Calculated properties

Calculations on Rh2Si [Pnma] with r2SCAN yield a theoretical density of 9.85 g cm⁻³, an energy above the convex hull of competing phases of -34 meV per atom, a cohesive energy of the solid of 5.91 eV atom⁻¹ and an electronic DOS g(E_F) of 0.75 per eV per atom. In the lab, it shows a density of 9.9 g/cm³ (α-Co2Si type).
Calculations on SnIBr [Pnma] with r2SCAN yield a theoretical density of 4.90 g cm⁻³, an energy above the convex hull of competing phases of -3 meV per atom and a cohesive energy of the solid of 2.63 eV atom⁻¹.
Calculations on KNb6S8 [P-3] with r2SCAN yield a theoretical density of 5.12 g cm⁻³, an energy above the convex hull of competing phases of -62 meV per atom, a cohesive energy of the solid of 5.54 eV atom⁻¹ and an electronic DOS g(E_F) of 0.14 per eV per atom.
Calculations on CuIn2AsS2 [I-4m2] with r2SCAN yield a theoretical density of 5.08 g cm⁻³, an energy above the convex hull of competing phases of 34 meV per atom and a cohesive energy of the solid of 3.43 eV atom⁻¹.